Task: estimate the DD-r²SCANH with spin-orbit coupling result for Ba1 Pb1 S2 (P4/mmm).
Answer: bandgap difference (lowest direct − fundamental, DD-r2SCANH) 0.00 eV

Task: estimate the DD-r²SCANH with spin-orbit coupling result for O6 Sc2 W1 (P-31m).
Answer: bandgap difference (lowest direct − fundamental, DD-r2SCANH) 0.00 eV